First-principles data

| formula | space group | theory | remark | result |
|---|---|---|---|---|
| Ca2Ni2Ga | C2/c | r2SCAN meta-GGA | - | elastic constant (C44) 28.8 GPa; elastic constant (C55) 40.5 GPa; elastic constant (C66) 29.5 GPa; elastic constant (C15) -10.4 GPa; elastic constant (C25) 3.1 GPa; elastic constant (C35) -8.7 GPa |
| La3Mg3Ir2Pd | P-62m | r2SCAN meta-GGA | - | elastic constant (C11) 104 GPa; elastic constant (C12) 55.8 GPa; elastic constant (C13) 64.9 GPa; elastic constant (C33) 115 GPa; elastic constant (C44) 37.8 GPa |
| C15H9ClO | P21 | r²SCAN+rVV10 | - | elastic constant (C44) 10.8 GPa; elastic constant (C55) 4.8 GPa; elastic constant (C66) 4.2 GPa; elastic constant (C15) -0.3 GPa; elastic constant (C25) 1.4 GPa; elastic constant (C35) 4.0 GPa |
| Ba2Zn2B6O13 | P-1 | r2SCAN meta-GGA | - | elastic constant (C45) 0.2 GPa; elastic constant (C46) 4.1 GPa; elastic constant (C56) -0.4 GPa |
| BaCuScSeS2 | Cmcm | r2SCAN meta-GGA | - | elastic constant (C44) 1.2 GPa; elastic constant (C55) 34.8 GPa; elastic constant (C66) 46.9 GPa |
| Al(SeO4)F | C2/c | r2SCAN meta-GGA | - | elastic constant (C44) 34.6 GPa; elastic constant (C55) 78.7 GPa; elastic constant (C66) 46.1 GPa; elastic constant (C15) 10.0 GPa; elastic constant (C25) 14.2 GPa; elastic constant (C35) -1.7 GPa |
| Cr3Sn2Se8 | C2/m | r2SCAN meta-GGA | - | elastic constant (C46) 4.1 GPa |
| Pr2Mn3Sb4S12 | P-1 | r2SCAN meta-GGA | - | elastic constant (C24) 2.0 GPa; elastic constant (C25) -5.2 GPa; elastic constant (C26) -5.3 GPa; elastic constant (C34) 2.4 GPa; elastic constant (C35) -5.1 GPa; elastic constant (C36) -2.9 GPa |
| Hf15SiO32 | P1 | r2SCAN meta-GGA | - | elastic constant (C44) 96.1 GPa; elastic constant (C55) 97.3 GPa; elastic constant (C66) 84.7 GPa; elastic constant (C14) -6.3 GPa; elastic constant (C15) 3.8 GPa; elastic constant (C16) -1.1 GPa |
| NdCrTeO6 | P-31c | r²SCAN+U | - | elastic constant (C11) 278 GPa; elastic constant (C12) 129 GPa; elastic constant (C13) 103 GPa; elastic constant (C33) 193 GPa; elastic constant (C44) 78.6 GPa; elastic constant (C15) 28.1 GPa |
| Ni2MnSbO6 | P1 | r²SCAN+U | - | elastic constant (C44) 86.2 GPa; elastic constant (C55) 96.5 GPa; elastic constant (C66) 88.2 GPa; elastic constant (C14) 11.1 GPa; elastic constant (C15) 2.0 GPa; elastic constant (C16) 16.2 GPa |
| ZnInAlTe4 | I-4 | r²SCAN+rVV10 | - | elastic constant (C11) 52.0 GPa; elastic constant (C12) 30.3 GPa; elastic constant (C13) 24.7 GPa; elastic constant (C33) 50.2 GPa; elastic constant (C44) 25.1 GPa; elastic constant (C66) 31.1 GPa |
| TiIrIn | C2/m | r2SCAN meta-GGA | elastically unstable | elastic constant (C11) 178 GPa; elastic constant (C12) 76.8 GPa; elastic constant (C13) 95.6 GPa; elastic constant (C22) 188 GPa; elastic constant (C23) 94.1 GPa; elastic constant (C33) 182 GPa |
| La6Si2AsTe3 | C2/m | r²SCAN+rVV10 | - | elastic constant (C46) -9.0 GPa |
| Eu3Ga5 | Cmcm | r2SCAN meta-GGA | - | elastic constant (C11) 94.5 GPa; elastic constant (C12) 35.0 GPa; elastic constant (C13) 29.3 GPa; elastic constant (C22) 96.1 GPa; elastic constant (C23) 19.5 GPa; elastic constant (C33) 102 GPa |
| CaY2Cu2AgIn3 | Amm2 | r2SCAN meta-GGA | - | elastic constant (C11) 85.4 GPa; elastic constant (C12) 61.3 GPa; elastic constant (C13) 58.6 GPa; elastic constant (C22) 120 GPa; elastic constant (C23) 39.2 GPa; elastic constant (C33) 119 GPa |
| Sn5O6 | P21/c | r²SCAN+rVV10 | - | elastic constant (C11) 38.2 GPa; elastic constant (C12) 11.1 GPa; elastic constant (C13) 10.7 GPa; elastic constant (C22) 77.6 GPa; elastic constant (C23) 44.1 GPa; elastic constant (C33) 118 GPa |
| La2Ru2Sn2N | C2/m | r2SCAN meta-GGA | - | elastic constant (C44) 63.7 GPa; elastic constant (C55) 32.8 GPa; elastic constant (C66) 39.1 GPa; elastic constant (C15) 7.1 GPa; elastic constant (C25) 5.6 GPa; elastic constant (C35) -9.6 GPa |
| Bi7Ta3O18 | P1 | r2SCAN meta-GGA | - | elastic constant (C24) 0.5 GPa; elastic constant (C25) 19.4 GPa; elastic constant (C26) -1.3 GPa; elastic constant (C34) 4.4 GPa; elastic constant (C35) 30.7 GPa; elastic constant (C36) 0.0 GPa |
| MgAg3In3 | R-3 | r2SCAN meta-GGA | - | elastic constant (C11) 85.2 GPa; elastic constant (C12) 41.5 GPa; elastic constant (C13) 37.5 GPa; elastic constant (C33) 184 GPa; elastic constant (C44) 29.8 GPa; elastic constant (C14) 0.0 GPa |
| NaLuP2S6 | P-1 | r2SCAN meta-GGA | - | elastic constant (C45) 0.8 GPa; elastic constant (C46) -0.8 GPa; elastic constant (C56) -3.2 GPa |
| SrMgSb2 | Pnma | r²SCAN+rVV10 | - | elastic constant (C11) 60.2 GPa; elastic constant (C12) 17.4 GPa; elastic constant (C13) 18.6 GPa; elastic constant (C22) 92.7 GPa; elastic constant (C23) 20.9 GPa; elastic constant (C33) 80.7 GPa |
| Y6Au5Ga | Immm | r2SCAN meta-GGA | - | elastic constant (C44) 36.7 GPa; elastic constant (C55) 29.5 GPa; elastic constant (C66) 39.3 GPa |
| YbAgBi | P63mc | r²SCAN+rVV10 | - | elastic constant (C11) 97.2 GPa; elastic constant (C12) 65.6 GPa; elastic constant (C13) 32.8 GPa; elastic constant (C33) 73.1 GPa; elastic constant (C44) 33.7 GPa |
| Rh3Ga2S2 | R-3m | r2SCAN meta-GGA | - | elastic constant (C11) 227 GPa; elastic constant (C12) 81.9 GPa; elastic constant (C13) 78.5 GPa; elastic constant (C33) 188 GPa; elastic constant (C44) 58.3 GPa; elastic constant (C14) -18.5 GPa |
| SrCaMgP2 | Cmc21 | r²SCAN+rVV10 | - | elastic constant (C44) 33.9 GPa; elastic constant (C55) 43.3 GPa; elastic constant (C66) 47.3 GPa |
| TiRhSi2 | Pnma | r2SCAN meta-GGA | - | elastic constant (C11) 322 GPa; elastic constant (C12) 108 GPa; elastic constant (C13) 87.8 GPa; elastic constant (C22) 272 GPa; elastic constant (C23) 114 GPa; elastic constant (C33) 333 GPa |
| Ca2RhSbO6 | P21/c | r2SCAN meta-GGA | - | elastic constant (C46) -5.6 GPa |
| TaNb4Si3 | I4/mcm | r2SCAN meta-GGA | - | elastic constant (C11) 401 GPa; elastic constant (C12) 129 GPa; elastic constant (C13) 110 GPa; elastic constant (C33) 351 GPa; elastic constant (C44) 92.1 GPa; elastic constant (C66) 136 GPa |
| Sc4MgPd5 | P4/mmm | r2SCAN meta-GGA | - | elastic constant (C11) 159 GPa; elastic constant (C12) 97.8 GPa; elastic constant (C13) 91.9 GPa; elastic constant (C33) 165 GPa; elastic constant (C44) 44.7 GPa; elastic constant (C66) 50.1 GPa |
| LaPdAuSn | P-3m1 | r2SCAN meta-GGA | - | elastic constant (C11) 142 GPa; elastic constant (C12) 77.7 GPa; elastic constant (C13) 71.1 GPa; elastic constant (C33) 89.6 GPa; elastic constant (C44) 27.1 GPa; elastic constant (C14) -9.3 GPa |
| Rb4U3O8(AsO4)2 | P21/m | r2SCAN meta-GGA | - | elastic constant (C46) 4.7 GPa |